DFT-PBEsol run on MnSr2AsO6 (space group No. 87) finished: lattice constant a = 5.387 Å, lattice constant c = 7.733 Å
r2SCAN+rVV10 run on VCs2Br6 (space group No. 225), lead replacing vanadium (Pb_V), 1 of 4 replaced finished: net spin moment of the cell = 3 μB, largest spin moment on one atom = 1.169 μB
MS1 run on Al4MoTi, (001)-cut slab, thickness ≈ 12 Å, indexed as {001} in the underlying tetragonal cell, Cu substituted for the outermost Ti finished: work function = 4.65 eV
DFT-PBEsol run on AlV2C, (11-20)-cut slab, thickness t ≈ 7 Å (ordered-cell indices) finished: lattice constant a = 4.981 Å, lattice constant b = 6.740 Å, mean distance to the nearest neighbour = 2.112 Å, height between the outermost atoms = 5.843 Å
DFT-r2SCAN run on Sn2Co3Ti2 (space group No. 160), iron replacing cobalt (Fe_Co) (site 2 of 3), 1 of 12 replaced (remark: doubtful) finished: density of states within about 0.4 eV of the Fermi level = 0.407 states/eV per atom, spin polarisation near the Fermi level = 45.47 %, net spin moment of the cell = 3.011 μB, largest spin moment on one atom = 1.824 μB
DFT-r2SCAN run on Co2Cr (space group No. 11) finished: volume = 10.3 Å³/atom
r2SCAN+D3(BJ)-ATM run on CaGeO3 perovskite (space group No. 62), selenium replacing oxygen (Se_O) (4-fold site), 1 of 24 replaced finished: substitution energy = 6.41 eV
MACE-MPA-0 (machine-learned potential) run on Pt4Rh4Mo (space group No. 139), (100) facet, 4.1 Å thick film finished: surface energy = 2.16 J/m2
DFT-r2SCAN run on Ti4Nb3MoFe4 (space group P2/m) finished: volume = 15.0 Å³/atom
DFT-PBEsol run on InPt2Tb (space group No. 194) finished: lattice constant a = 4.535 Å, lattice constant c = 8.861 Å, density = 13.97 g/cm³, mean distance to the nearest neighbour = 2.797 Å, shortest distance between two atoms = 2.737 Å
optB88-vdW run on CuRu2Sc3 (space group No. 123) finished: density of states within about 0.4 eV of the Fermi level = 0.559 states/eV per atom
DFT-HSE06 run on Ge5Si7 (space group No. 6), neutral vacancy on the silicon sublattice (V_Si) (site 3 of 7), 24-atom host supercell finished: calculated gap between filled and empty levels = 0.000 eV
r2SCAN+D3(BJ) run on Sn2MgO3 (space group No. 25), 2D form, 2 layers thick (remark: doubtful) finished: electron affinity = 1.82 eV
rVV10 run on TaWMo2Se8 (space group Imm2), Al substituting for Mo, 1 in 4 finished: density of states within about 0.4 eV of the Fermi level = 0.593 states/eV per atom
LDA (VWN) run on Ir4YSr (space group No. 216), lanthanum replacing strontium (La_Sr), 1 of 4 replaced finished: density of states within about 0.4 eV of the Fermi level = 0.781 states/eV per atom
SCAN+rVV10 run on Cu3MnTi8 (space group No. 123), platinum replacing copper (Pt_Cu) (site 1 of 2), 1 of 12 replaced (remark: doubtful: it includes the strain energy of another functional's geometry) finished: substitution energy = -2.22 eV